Simulation summary

Q: What does r²SCAN give for In on Ga's site at the perfect screw dislocation in GaP (F-43m) (Burgers vector 1/2⟨110⟩, line along ⟨110⟩, core structure: glide set, reconstructed with a double period, one defect per 15.4 Å of line)?
A: The distance from In to its nearest atom (in the bulk, charge 0) is 2.50 Å, the Löwdin charge of In (in the bulk, charge 0) is 0.32 e and the relaxation volume (in the bulk, charge 0) is 10.0 Å³.

Q: What does GGA-PBEsol give for In_Ag at the 1/2⟨110⟩ edge dislocation in elemental silver (Ag) (Fm-3m) (b = 1/2⟨110⟩, line direction ⟨112⟩, slip plane (111), defect spacing of 9.9 Å along the line)?
A: The distance from In to its nearest atom (in the bulk) is 2.89 Å and the Löwdin charge of In (in the bulk) is -1.28 e.